Task: estimate the r2SCAN result for the complex formed by a Li dopant on a Zn site and interstitial H in B4 zinc monoxide (charge 0, C3v symmetry, local vibrational mode: the highest of 5, mainly a stretch of O-H).
Answer: 1D anharmonic fundamental frequency along this mode 3582 cm-1, first overtone ν02 (anharmonic) 7008 cm-1, anharmonic v = 0 → 1 transition wavenumber on deuteration (H → D) 2635 cm-1, frequency ratio r = ω_H/ωD including anharmonicity 1.359 and percentage change in wavenumber from harmonic to anharmonic -4.2 %

Task: estimate the r2SCAN result for N on O's site next to interstitial H in α-quartz SiO2 (P3221) (charge 0, C1 symmetry, local vibrational mode: the highest of 3, mainly a stretch of N-H).
Answer: 1D anharmonic fundamental frequency along this mode 3357 cm-1, first overtone ν02 (anharmonic) 6575 cm-1, anharmonic v = 0 → 1 transition wavenumber on deuteration (H → D) 2479 cm-1, frequency ratio r = ω_H/ωD including anharmonicity 1.354 and percentage change in wavenumber from harmonic to anharmonic -3.9 %

Q: What does r2SCAN give for interstitial H in cubic gallium monoarsenide (charge -1, C3v symmetry, local vibrational mode: the highest of 2, mainly a stretch of Ga-H) (remark: the neighbours' giving way would lower it by roughly 2%)?
A: The 1D anharmonic fundamental frequency along this mode is 1456 cm-1, the first overtone ν02 (anharmonic) is 2856 cm-1, the anharmonic v = 0 → 1 transition wavenumber on deuteration (H → D) is 1046 cm-1, the frequency ratio r = ω_H/ωD including anharmonicity is 1.392 and the percentage change in wavenumber from harmonic to anharmonic is -3.8 %.

Q: What does r2SCAN give for the complex formed by a substitutional Pd atom and interstitial H in diamond cubic elemental silicon (charge +1, Cs symmetry, local vibrational mode: the 2nd highest of 2, mainly a stretch of Si-H) (remark: less sure, as it changed much in a smaller cell; the neighbours' giving way would lower it by roughly 2%)?
A: The 1D anharmonic fundamental frequency along this mode is 1220 cm-1, the first overtone ν02 (anharmonic) is 2329 cm-1, the anharmonic v = 0 → 1 transition wavenumber on deuteration (H → D) is 905 cm-1, the frequency ratio r = ω_H/ωD including anharmonicity is 1.348 and the percentage change in wavenumber from harmonic to anharmonic is -9.7 %.

Q: What does r2SCAN give for the complex formed by a vacancy on the Zr sublattice and interstitial H in ordered Hf₀.₅Zr₀.₅O₂ (No. 7) (polar orthorhombic phase, Hf and Zr in alternate (001) planes, charge -1, C1 symmetry, local vibrational mode: the highest of 3, mainly a stretch of O-H) (remark: the neighbours' giving way would lower it by roughly 1%)?
A: The 1D anharmonic fundamental frequency along this mode is 3336 cm-1, the first overtone ν02 (anharmonic) is 6464 cm-1, the anharmonic v = 0 → 1 transition wavenumber on deuteration (H → D) is 2468 cm-1, the frequency ratio r = ω_H/ωD including anharmonicity is 1.352 and the percentage change in wavenumber from harmonic to anharmonic is -5.5 %.

Q: What does r2SCAN give for N on B's site next to interstitial H in h-BN (P63/mmc) (at the measured lattice, charge +1, C3v symmetry, local vibrational mode: the only one, mainly a stretch of N-H) (remark: the neighbours' giving way would lower it by roughly 3%)?
A: The 1D anharmonic fundamental frequency along this mode is 2635 cm-1, the first overtone ν02 (anharmonic) is 4968 cm-1, the anharmonic v = 0 → 1 transition wavenumber on deuteration (H → D) is 2001 cm-1, the frequency ratio r = ω_H/ωD including anharmonicity is 1.317 and the percentage change in wavenumber from harmonic to anharmonic is -9.3 %.

Q: What does r2SCAN give for the complex formed by a B dopant on a Si site and interstitial H in beta-trisilicon tetranitride (No. 176) (charge 0, C1 symmetry, local vibrational mode: the highest of 4, mainly a stretch of N-H) (remark: the neighbours' giving way would lower it by roughly 2%)?
A: The 1D anharmonic fundamental frequency along this mode is 3366 cm-1, the first overtone ν02 (anharmonic) is 6579 cm-1, the anharmonic v = 0 → 1 transition wavenumber on deuteration (H → D) is 2482 cm-1, the frequency ratio r = ω_H/ωD including anharmonicity is 1.356 and the percentage change in wavenumber from harmonic to anharmonic is -4.3 %.

Q: What does r2SCAN give for the complex formed by a Si dopant on an Al site and interstitial H in alpha-aluminum(III) oxide (charge 0, C1 symmetry, local vibrational mode: the highest of 3, mainly a stretch of Si-H) (remark: the structure may be metastable in r2SCAN; the neighbours' giving way would lower it by roughly 1%)?
A: The 1D anharmonic fundamental frequency along this mode is 2713 cm-1, the first overtone ν02 (anharmonic) is 5371 cm-1, the anharmonic v = 0 → 1 transition wavenumber on deuteration (H → D) is 1961 cm-1, the frequency ratio r = ω_H/ωD including anharmonicity is 1.383 and the percentage change in wavenumber from harmonic to anharmonic is -2.0 %.